| compound | space group | method | sulfur electric field gradient (Vzz) [×10²¹ V/m²] | asymmetry parameter of the electric field gradient at S | magnitude of CQ(S) [MHz] | highest zero-field quadrupole resonance frequency of the S nuclei [MHz] |
|---|---|---|---|---|---|---|
| C12H11FeNO5S | P-1 | r2SCAN+rVV10 | 14.6 | 0.46 | 24.5 | 12.7 |